First-principles data

non-crystalline InGaZnO₄, Zn atom (bonded to 4 O; 3.48 Å from the defect) at interstitial H (charge -1; as H on metal; nearest metals Zn at 1.7 Å, Zn at 1.8 Å, Ga at 3.0 Å, Ga at 3.0 Å and Zn at 3.2 Å) by LAK on r²SCAN geometries (remark: such values missed their lab check; a learned potential made the glass; usually not the lowest form at this charge) -> nuclear quadrupole coupling constant C_Q of ⁶⁷Zn -19.2 MHz
amorphous mixed oxide of indium, gallium and zinc in the atomic proportions 2:1:1, Zn atom (bonded to 4 O at 1.93 to 2.09 Å), defect-free, melt-quenched sample 2 by r²SCAN with semicore states (remark: such values missed their lab check; a learned potential made the glass) -> nuclear quadrupole coupling constant C_Q of ⁶⁷Zn 16.2 MHz